Task: estimate the PBEsol result for CsAuO2 [C2/m].
Answer: minimum optical phonon frequency ω_min at the Γ point (imaginary modes negative) 48.15 cm⁻¹

Task: estimate the PBEsol result for Mg5SSe4 [Immm].
Answer: minimum optical phonon frequency ω_min at the Γ point (imaginary modes negative) 88.72 cm⁻¹, average electronic part of the relative permittivity 6.449 and n∞ (orientational average) 2.540